| formula | case | method | remark | enthalpy of reaction at 298 K [eV] |
|---|---|---|---|---|
| reaction Pt(acac)2(g) → Pt(s) + 3 C2H2(g) + 4 CO(g) + 4 H2(g) | acac: acetylacetonate | ωB97M(2) with measured sublimation enthalpies | the same calculation in ωB97M-V missed its lab check | 9.26 |